DFT results

LaNdBi2 [R-3m, No. 166], (0001) in-plane biaxial strain of +3%, no out-of-plane cell relaxation; DFT (PBE) (remark: doubtful); density of states within about 0.2 eV of the Fermi level 0.780 states/eV per atom; spin polarisation near the Fermi level 59.39 %
CuO2 [Fd-3m, No. 227], biaxial ε_∥ = -2%, (001) plane; DFT (PBE); density 4.442 g/cm³; mean distance to the nearest neighbour 1.903 Å; shortest distance from Cu to its first shell of neighbours 1.903 Å; longest distance from Cu to its first shell of neighbours 2.051 Å; strain normal to the (001) plane 4.933 %
CO2 [P6222]; PW91; calculated smallest direct gap 5.990 eV
ZnS [Fm-3m, No. 225], external pressure of 12 GPa; DFT (PBEsol); enthalpy relative to the R3m structure 42.34 meV/atom
rutile-type CaBr2; DFT (PBE) (remark: doubtful: it includes the strain energy of another functional's geometry); energy relative to the Pnnm structure -2.31 meV/atom
Bi2ScAlO6 [P4/mmm]; MACE-MPA-0 (machine-learned potential); volume 12.3 Å³/atom
Rb2S3 [Cmc2_1, No. 36], biaxial ε_∥ = +0.5%, (100) plane; DFT-LDA (remark: doubtful: the differences between the cells may be largely numerical noise or rounding); hole mass (harmonic mean over directions) 3.020 m_e
CuTe2I [P2_1/c, No. 14], strained +2.25% in shear between [001] and [010]; PBE+D3(BJ) (remark: doubtful: it relaxed to a cell whose proportions differ from the given one's by over 8%); mean electron effective mass 0.46 m_e
GaAl3P2As2 [Pm], +1.6% uniaxial strain along [001]; GLLB-SC; calculated smallest direct gap 2.108 eV
cubic perovskite LiNbO3; r2SCAN meta-GGA; density 4.042 g/cm³; mean distance to the nearest neighbour 2.128 Å; lattice constant a 3.931 Å; mean distance from the Li site to its 12 nearest neighbours 2.780 Å; vs observed: LiNbO3 (trigonal, R3c): density 4.64 g/cm³ (X-ray density)
MgCd2Zn2O5 [R3m, No. 160]; MACE-MPA-0 (machine-learned potential) (remark: without LO-TO splitting); highest zone-center phonon frequency 545 cm-1
InGaSSe, sheet, +2% uniaxial strain along a shortest lattice vector, other dimensions held; PET-OMat-S (machine-learned potential); energy relative to the unstrained cell 2.143 meV/atom; uniaxial stress, positive in tension 1.056 N/m
MnFePd3Ni3 [Amm2, No. 38], uniaxially strained by -0.75% along [010]; MACE-MPA-0 (machine-learned potential); energy relative to the unstrained cell 0.314 meV/atom; uniaxial stress, positive in tension -1.004 GPa
Mg3Zn3Al4N8 [C2, No. 5], uniaxially strained by -1.5% along [010]; r2SCAN meta-GGA; energy relative to the unstrained cell 1.634 meV/atom; uniaxial stress, positive in tension -3.099 GPa
Sr4RhNbO8 [C2/m]; DFT (PBEsol); formation energy -2.60 eV/atom
HgCd3S4 [P3m1, No. 156]; SevenNet-0 (machine-learned potential); volume 26.5 Å³/atom